Simulation summary

formula  case  method  remark  ground-state intrinsic atomic orbital charge q_IAO of Zr [e]
orthorhombic Hf0.5Zr0.5O2(100) slab supported on non-crystalline SiO2  Zr atom (bonded to 6 O at 2.04 to 2.25 Å; 2.3 Å from the defect's centre; 1.0 Å into the orthorhombic Hf0.5Zr0.5O2 from the interface) at an O vacancy (charge -1; spin moment 1 μB; 0.3 Å into the orthorhombic Hf0.5Zr0.5O2 from the interface) in a stack  HSE06  one small model of the interface; the alloy is an ordered stand-in  1.49